{"formula": "bare Ru(0001)", "case": "band of the skeletal bend at N bonded to two C and two Ru (mixed with the antisymmetric Ru-N stretch of N bonded to two C and two Ru; skeletal bend at Ru bonded to N and 9 Ru; the lower in wavenumber of 2 such; one mode per cell) at the reacting site after the step Ti(NMe2)4 → Ti(NMe2)3* + NMe2*, 1.0 nm² cell", "xc": "r2SCAN+rVV10", "remark": "such values missed their lab check in r2SCAN+rVV10; the product may have lower forms", "harmonic wavenumber [cm-1]": 410, "harmonic wavenumber with D in place of H [cm-1]": 364}
{"formula": "Co at the Rh(111)/TaN(0001) coincidence interface with N-terminated WC-type TaN", "case": "substituting on the most open Rh site, one solute atom per 1.00 nm², matched at 16:13 surface cells, rotated by 13.9°, TaN strained by 1.5% and 1.5%", "xc": "r2SCAN", "remark": "not checked against measurements; an idealized interface, with no sites tried inside the TaN", "segregation energy from a substitutional site in bulk Rh (negative if bound) [eV]": -0.09}
{"formula": "initially bare Ir(100), after adsorbing 3.4 Cl per nm²", "case": "reaction Cl(g) → Cl(surface), 1.18 nm² cell", "xc": "rev-vdW-DF2//r2SCAN+rVV10", "remark": "r2SCAN+rVV10 missed its lab check", "mean reaction energy (from zero up to this coverage) [eV]": -3.48}
{"formula": "β-Si3N4", "sg": "P63/m", "case": "vacancy of Si next to interstitial H, net spin 0 μB at charge +1 and 1 μB at charge 0, in a metastable form at charge 0", "xc": "r2SCAN", "remark": "the same atoms are lower as another defect; the spin is unsure; such values missed their lab check", "emission width at 0 K (electron capture at charge +1) [eV]": 0.61}
{"formula": "gas-phase silylation MoO2(acac)2 + SiHCl3 → MoO2(SiCl3)(acac) + Hacac", "case": "Hacac: acetylacetone (enol), acac: acetylacetonate", "xc": "PBE0-D3(BJ)//ωB97X-D3(BJ)", "remark": "not checked against measurements; a species has a lower, rearranged form", "reaction enthalpy at 298 K [kJ/mol]": 65.2}
{"formula": "Ta on the Si site at the (114)[1-10] symmetric tilt grain boundary in C11b WSi2", "case": "one solute atom per 0.82 nm²", "xc": "RPBE", "remark": "not checked against measurements; the fracture surfaces are metastable", "Rice-Wang change in the work of separation per solute atom (negative if embrittling) (solute left where the cleavage finds it) [eV]": 0.32}
{"formula": "amorphous Ga-Zn oxide (Ga:Zn = 1:2)", "case": "O atom (bonded to 4 Zn; 2.80 Å from the defect) at an O vacancy (charge 0; the missing O was bonded to 1 Ga and 3 Zn; nearest metals Zn at 1.4 Å, Zn at 1.8 Å, Zn at 1.8 Å, Ga at 3.2 Å and Zn at 3.2 Å)", "xc": "LAK on r2SCAN geometries", "remark": "such values missed their lab check; a learned potential made the glass; includes a lasting rearrangement of the glass", "quadrupole coupling C_Q of ¹⁷O [MHz]": 1.43}
{"formula": "N vacancy with added H near the HfO2/GaN(0001) interface", "case": "1.5 Å into the GaN from interface 1, the Ga face, (0001), of GaN against HfO2", "xc": "HSE06", "remark": "one site in one model; a metastable level; the passivant doesn't stay bonded at the defect; includes a wider rearrangement of the stack; its depth differs with its charge; this method missed its lab check", "transition level above valence band of GaN (+4/+3) [eV]": 3.09, "transition level above valence band of GaN (+3/+2) [eV]": 1.23}